When one Mo atom on a free-standing trigonal-prismatic (1H) MoS2 monolayer missing two adjacent S atoms from its upper face is calculated with rev-vdW-DF2 on r2SCAN+rVV10 geometries (remark: the same calculation in r2SCAN+rVV10 missed its lab check), the maximum binding energy over all sites, relative to the free atom (positive = bound) is 4.82 eV, the saddle-point energy for permeation relative to the free atom is -2.08 eV, the energy at the most stable site relative to an adatom on the pristine sheet is -3.11 eV and the transition-state energy for passing through the sheet, relative to an adatom on the pristine sheet is -0.37 eV.

When aqueous [Ni(C6H6O7)(H2O)3] (octahedral, triplet, ligand bound by 1 alcohol OH and 2 carboxyl O, protonated at carboxyl O and coordinated alcohol O; ligand, in any protonation state: citrate) is calculated with B3LYP-D4/C-PCM with no outer waters, the shortest Ni–O(carboxyl) bond length is 2.018 Å, the longest Ni–O(carboxyl) bond length is 2.038 Å, the bond length from Ni to the ligand's alcohol OH is 2.086 Å, the minimum Ni–O(H2O) bond distance is 2.098 Å and the longest Ni–water bond distance is 2.106 Å.

We ran r2SCAN with HSE06 band edges on the Be(In) defect in GaInO4Zn [R3m, no. 160] (under the most favourable growth conditions for the dopant, Δμ_Be = -4.85 eV and Δμ_In = -2.98 eV relative to the elemental phases) (remark: not checked against measurements) and found that its formation energy at the VBM for charge state +3 is 1.86 eV, its formation energy at the VBM for charge state +2 is 2.04 eV, its formation energy at the VBM for charge state +1 is 2.92 eV, its formation energy at the VBM for charge state -1 is 4.70 eV and its ΔH_f (E_F = E_VBM + E_g/2) is 3.19 eV.

We ran r2SCAN+rVV10 on Ga,Sc-codoped polar orthorhombic (Pca2_1) Hf0.5Zr0.5O2 with Ga on 3.12% and Sc on 3.12% of the cation sites and compensating vacancies on 1.56% of the O sites (fully relaxed at zero stress, one Hf15Zr15GaScO63 special quasirandom structure, uniform switching path that exchanges the polar and spacer layers) (remark: this method missed its lab check; another path to the same state is lower; real films switch at far lower fields) and found that its E_c (intrinsic, max. path slope, forward) is 17.1 MV/cm and its intrinsic E_c from the steepest slope of the path (backward) is 13.7 MV/cm.

When the reaction [O]* + Hf(NMe2)4 → NMe2* + [O]Hf(NMe2)3 (Hf(NMe2)4 = tetrakis(dimethylamido)hafnium) at a full inhibitor layer of butanoic acid (bound by nPrCOOH → C4H7O* + O* + ½ H2; 4.0 per nm²) on bare W(110) surface (lateral cell area: 1.48 nm²) is calculated with r2SCAN+rVV10 (remark: not checked against measurements; from a constrained structure, not a true saddle; the true top may be higher), the TS energy relative to separated reactants is 1.02 eV and the ΔE‡ (from the adsorbed state) is 2.00 eV.

When polar orthorhombic ZrO2 (space group 29) with cation-site Dy at 12.5% and compensating O vacancies on 3.12% of the O sublattice (fully relaxed, one Zr28Dy4O62 special quasirandom structure (SQS), single-domain, x_1 along the long axis and x_3 along P, with P referenced to fluorite) is calculated with r2SCAN+rVV10 (remark: not checked against measurements; a more distorted form of the stress-free polar phase is lower), the elastic constant C44 is 70 GPa, the elastic constant C55 is 68 GPa and the elastic constant C66 is 99 GPa.

We ran ωB97X-D3(BJ) on the gas-phase ligand-exchange TS for AlCl3 + Si2H6 → AlHCl2 + SiH3SiH2Cl (reaction path with spin multiplicity 1) and found that its r(Al–Cl) for the bond being broken is 2.21 Å, its Mayer bond order (MBO) of the Al–Cl bond being broken is 0.77, its r(Si–H) for the bond being broken is 1.77 Å, its Mayer bond order (MBO) of the Si–H bond being broken is 0.40, its Al-H distance (forming bond) is 1.64 Å and its Mayer bond order of the incipient Al···H bond is 0.52.

We ran DFT-HSE06 on the Mg(Sn) defect in rutile O2Sn (charge +1, spin 3/2, about Cs symmetry, nucleus: Sn with 6 O at 2.02 to 2.08 Å, 4.26 Å from the atom with the most spin, mean of 2 alike) (remark: a lower, rearranged state exists; the ground state is unsure; the isotropic part lacks core polarization) and found that its Fermi contact term of the ¹¹⁹Sn hyperfine interaction is 7.58 MHz and its A_dip(¹¹⁹Sn) (A∥ = A_iso + 2A_dip) is -0.16 MHz.

When one NO molecule in a-SiN:H with 20 at.% H (Si44N62H26 model) (guest in the most stable position of one cell, its centre 2.8 Å from the nearest atom of the empty glass, nearest guest–host pair N–H at 2.39 Å) is calculated with rev-vdW-DF2 on r2SCAN+rVV10 geometries (remark: not checked against measurements; the glass is a bond-switching model; the search can miss sites where the gas takes an electron or reacts), the ΔE_sol (free gas → dissolved state, negative if exothermic) is -0.47 eV.

When Si-O bond breaking by HF2⁻ (aqueous, SiO_xN_y cluster model Si(NH2)(OH)2-OSiH3) (3 additional explicit water molecules, 1 M etchant, associative pathway, not the lowest path found) is calculated with DLPNO-CCSD(T)/CBS//B3LYP-D4 plus ωB97M-V/SMD solvation (remark: this method missed its lab check), the ΔG‡(25 °C, largest rise from reactants or any earlier minimum) is 75.7 kJ mol⁻¹.

When vanadium at the hafnium position in monoclinic HfO2 [P21/c, no. 14] (direction-averaged, defect charge +1, carrier-phonon scattering not included) is calculated with r2SCAN + T-matrix and Boltzmann transport (remark: this method missed its lab check on dopants that give free carriers; the defect's scattering is probably a little low; the host's anharmonic force constants fit less well than usual), the defect density threshold for 10% suppression of κ_ph at T = 300 K is 5e+19 cm⁻³ and the defect density threshold for 50% suppression of κ_ph at T = 300 K is 7.5e+20 cm⁻³.

When AlN (wurtzite), Mg content 16.7% and Hf content 16.7% of cation sites ((0001) film, equibiaxial strain +1%, one SQS realization (Al32Mg8Hf8N48), single polarization domain) is calculated with r2SCAN+rVV10 (remark: not checked against measurements), the 33 component of the piezoelectric stress tensor e is 2.72 C/m², the 31 component of the piezoelectric stress tensor e is -0.66 C/m², the 15 component of the piezoelectric stress tensor e is -0.21 C/m² and the piezoelectric modulus e31,f of a laterally clamped film is -2.27 C/m².